| formula | system | functional | remark | initial state energy (EIS) with respect to the isolated neutral DB, gaseous H₂ and a hole at the GaN valence band edge [eV] |
|---|---|---|---|---|
| an N dangling bond (backed by three Ga) near the interface of Al2O3 on GaN(0001) | 1.1 Å into the GaN from interface 2, the N face, (000-1), of GaN against Al2O3, total charge +1, reaction: among the atoms of N-H + H on an anion, a step that breaks N-H and O-H and forms N-H, Al-O and O-H | HISS | one path at one site in one model; the reactants have a lower arrangement; not checked against measurements | -4.40 |